Simulation summary

Compound & Case & Theory & Remark & Saddle-point distance R(Ti···N) of the bond formed in the reaction [Å] & TS bond length of the scissile N-H bond [Å] & TS bond length of the scissile Ti-Cl bond [Å] & Lower bound on the imaginary frequency of the transition state [cm^-1] \\
\hline
β-Si3N4(0001) with 6.0 NH2 and 6.0 NH per nm² & reaction Ta-N-H* + TiCl4 → Ta-N-TiCl3* + HCl (next cycle's ligand exchange; following N-H* + TaCl5 → N-TaCl4* + HCl and then N-TaCl4* + NH3 → N-TaCl3(NH2)* + HCl and then N-TaCl3(NH2)* + NH3 → N-TaCl2(NH2)2* + HCl and then N-TaCl2(NH2)2* + NH3 → N-TaCl(NH2)3* + HCl and then N-TaCl(NH2)3* + NH3 → N-Ta(NH2)4* + HCl; the grafted Ta is bonded to one NH of the surface), 1.50 nm² cell & r²SCAN+rVV10 & the saddle covers only a later part of the step & 1.96 & 1.43 & 4.01 & 363 \\